DFT results

| Formula | Space group | Method | Electron band mass [m_0] |
|---|---|---|---|
| orthorhombic Be1 Ge2 N4 Zn1 | Ama2 | r2SCAN | 0.23 |